Formula  Space group  Functional  Result
Ta2Fe3Ge  P63/mmc  r2SCAN  bulk modulus 191 GPa
omega-Nb  P6/mmm  r2SCAN  states at the Fermi level per eV per atom of its element (Nb 4d) 0.79
Na2AgNiBr6  P1  r2SCAN+U+rVV10  mean electron mass 1.30 electron masses
KUH2Br8  P-1  r2SCAN+rVV10  mean Bader basin volume (K) 23.1 Å³; mean Bader basin volume (U) 18.6 Å³; mean Bader basin volume (H) 5.3 Å³; mean Bader basin volume (Br) 40.1 Å³
La3FeGa3Ge2  P-62m  r2SCAN  field gradient Vzz (La) 8.67 ×10²¹ V/m²; field gradient's asymmetry (La) 0.52; quadrupole coupling size (La) 43.2 MHz; highest NQR line (La) 9.00 MHz; field gradient Vzz (Fe) -4.05 ×10²¹ V/m²; field gradient's asymmetry (Fe) 0.50
SrZnAsCl  R-3m  HSE06  calculated band gap 1.37 eV
K2Cr2TiS6  C2/m  r2SCAN  field gradient Vzz (K) -3.07 ×10²¹ V/m²; field gradient's asymmetry (K) 0.04; quadrupole coupling size (K) 4.48 MHz; highest NQR line (K) 2.24 MHz; field gradient Vzz (Cr) -0.62 ×10²¹ V/m²; field gradient's asymmetry (Cr) 0.62
SrYCoO4  I4mm  r2SCAN+U  mean Bader charge (Sr) 1.58 e; mean Bader charge (Y) 2.21 e; mean Bader charge (Co) 1.49 e; mean Bader charge (O) -1.32 e
HfCo2Ga5  I4/mmm  r2SCAN  wavelength (dip in reflectance) 440 nm; reflectance (dip in reflectance) 47 %
CaLaPt2As2  P-3m1  r2SCAN  wavelength (dip in reflectance) 460 nm; reflectance (dip in reflectance) 31 %
Y4N2Se2S  C2/m  r2SCAN  elastic constant (C11) 136 GPa; elastic constant (C12) 58.1 GPa; elastic constant (C13) 43.3 GPa; elastic constant (C22) 163 GPa; elastic constant (C23) 42.0 GPa; elastic constant (C33) 130 GPa
Cd4Al6PoO12  I-43m  r2SCAN  mean Bader charge (Cd) 1.14 e; mean Bader charge (Al) 2.57 e; mean Bader charge (Po) -0.51 e; mean Bader charge (O) -1.62 e
Cs3Ag2Cl2F5  I4/mmm  r2SCAN  largest spin moment within a sphere 0.39 μB
In7Sn5Bi  Cm  r2SCAN  states at Fermi level with spin-orbit coupling 0.43 per eV per atom
C15H13BrCl2N2O3  P-1  r2SCAN+SOC  r2SCAN gap with the coupling 2.99 eV
Gd6H2C3O  C2/m  r2SCAN  plasma frequency 1.85 eV; rms Fermi velocity 3.31 ×10⁵ m/s; resistivity times mean free path 50.7 ×10⁻¹⁶ Ω m²; lowest plasma frequency 1.42 eV; highest plasma frequency 2.30 eV; resistivity times mean free path along best axis 33.2 ×10⁻¹⁶ Ω m²